Computed values

Formula & Space group & Method & Result \\
\hline
C$_{12}$H$_{10}$O$_{16}$Tb$_2$ & No. 2 & r2SCAN+rVV10 & effective mass of electrons at an angle of 20° to [10$\bar{1}$] 3.5 m_0; effective mass of electrons at an angle of 14° to [101] 10 m_0; electron effective mass at 14° from the normal to the ac plane 23 m_0 \\
CaSc4Pd5 & P4/mmm & r²SCAN & average atomic basin volume of calcium from Bader analysis 14.1 Å^3; average atomic basin volume of scandium from Bader analysis 10.8 Å^3; average atomic basin volume of palladium from Bader analysis 25.8 Å^3 \\